Crystal, Space group, Case, Theory, Remark, Result
CuO, -, sheet, GGA-PBEsol, -, density of states within about 0.2 eV of the Fermi level 0.432 states/eV per atom; mean in-plane Young's modulus of the sheet 84.92 N/m
BiNbO₆Pb₂, P4/mmm, pressure: 4 GPa, revTPSS, -, density of states within about 0.2 eV of the Fermi level 0.212 states/eV per atom
MoS₄Sn, P2₁/m, -0.5% equibiaxial strain in (001), PBE+D3(BJ), -, volume 19.7 Å³/atom
NbVO4, Cmmm, -, GGA-PBE, -, density 5.158 g/cm³; mean distance to the nearest neighbour 2.001 Å; lattice constant a 6.624 Å; lattice constant b 6.730 Å; lattice constant c 3.002 Å; mean distance from the Nb site to its 6 nearest neighbours 2.011 Å
CaBe2Ge2-type As₂Pt₂Sr, -, "+3% equibiaxial strain in (001), other strain components zero", MACE-MPA-0 (machine-learned potential), -, "energy relative to the unstrained cell 18.53 meV/atom; mean in-plane stress, positive in tension 4.471 GPa"
NaNdO₆Zr₂, Fm3̄m, pressure: 15 GPa, GGA-PBE, -, lattice constant a 8.053 Å; density 5.668 g/cm³; mean distance to the nearest neighbour 2.180 Å; shortest distance from Nd to its first shell of neighbours 2.847 Å; longest distance from Nd to its first shell of neighbours 2.847 Å; change in volume -7.842 %
Zr2Co2In, P4/mbm, -, GGA-PBE, -, volume 17.1 Å³/atom
FeMn₂Ni, P4/mmm, -, optB88-vdW, -, formation energy 0.05 eV/atom
ordered CdSn₀.₅Ge₀.₅O₃, R3, in the unit cell of Zn₂SnGeO₆, PBE+D3, -, theoretical smallest direct gap 1.368 eV
ordered Ba₀.₅Sr₀.₅RuO₃, Amm2, -, GGA-PBE, -, longest distance from O to its first shell of neighbours 2.071 Å
MgZnCd2O4, Cmc21, -2.4% biaxial strain in the (010) plane, PBEsol+D3(BJ), -, theoretical smallest direct gap 0.564 eV
O3-NaCrO2, R-3m, -3% uniaxial strain along [1-100], PBE+U, not the ground state, largest spin moment on one atom 2.676 μB